Q: What does revPBE give for ordered Ge0.5Si0.5O2 in No. 65 (uniaxial [010] strain of +3%, laterally clamped) (remark: doubtful: it includes the strain energy of another functional's geometry)?
A: The strain energy per atom is -4.652 meV atom⁻¹.

Task: estimate the SevenNet-l3i5 (machine-learned potential) result for rock-salt SnSb in Fm-3m (+1.6% biaxial strain in the (001) plane).
Answer: strain energy per atom 5.239 meV atom⁻¹ and direction-averaged in-plane stress σip (positive for tension) 1.707 GPa

Task: estimate the DFT-PBEsol result for the Ta-Mo-Co compound Ta2MoCo9 in No. 160 ((0001)-plane biaxial strain: +1.6%) (remark: doubtful).
Answer: strain energy per atom 9.685 meV atom⁻¹

Q: What does PET-MAD-S 1.6 (machine-learned potential) give for PtNi3GeSi3 in No. 6 ((010)-plane biaxial strain: +4.5%)?
A: The strain energy per atom is 26.26 meV atom⁻¹ and the direction-averaged in-plane stress σip (positive for tension) is 6.945 GPa.

Task: estimate the MACE-MPA-0 (machine-learned potential) result for MgCd2ZnO4 in Pm (-1.6% biaxial strain in the (100) plane).
Answer: strain energy per atom 3.178 meV atom⁻¹ and direction-averaged in-plane stress σip (positive for tension) -2.266 GPa

Q: What does MACE-MPA-0 (machine-learned potential) give for chromium titanium zirconium nitride (CrTiZrN3) in No. 44 ((001)-plane biaxial strain: -0.5%)?
A: The strain energy per atom is 0.555 meV atom⁻¹ and the direction-averaged in-plane stress σip (positive for tension) is -1.774 GPa.

Task: estimate the SevenNet-0 (machine-learned potential) result for a 2D slab of hafnium vanadium sulfide (HfVS4) (in-plane strain: +2%, biaxial).
Answer: strain energy per atom 5.025 meV atom⁻¹ and average in-plane stress σ2D (+ tensile, − compressive) 1.121 N/m

Task: estimate the SevenNet-0 (machine-learned potential) result for TaSbO5 in No. 6 ((100)-plane biaxial strain: -1.6%) (remark: doubtful).
Answer: strain energy per atom 6.300 meV atom⁻¹ and direction-averaged in-plane stress σip (positive for tension) -4.031 GPa